r²SCAN+rVV10 predicts that (cyclopentadienyl)trimethoxohafnium adsorbed on a full inhibitor layer of (dimethylamino)trimethylsilane (bound by SiMe3(NMe2) + H* → SiC3H9* + C2H7N; 2.5 per nm²) on amorphous HfO₂ with 6.7 OH/nm² (1.19 nm² supercell) (remark: not checked against measurements; one patch of a glass that a learned potential made) has a molecular adsorption energy (negative if bound) of -0.90 eV.

optB88-vdW//r²SCAN+rVV10 predicts that the reaction RuCpEt(CO)2 → Ru(C5H5)(CO)2* + Et* (RuCpEt(CO)2 = dicarbonyl(cyclopentadienyl)(ethyl)ruthenium) at a full inhibitor layer of butanethiol (bound by BuSH → C4H9S* + ½ H2; 5.6 per nm²) on TiN(100) (clean surface) (1.78 nm² supercell) (remark: not checked against measurements; from a constrained structure, not a true saddle; the reference layer relaxed to a lower form) has a ΔE‡ relative to the separated reactants of 5.18 eV and a ΔE‡ shift of the TS level by the inhibitor (inhibited − uninhibited, best site on each) of 5.47 eV.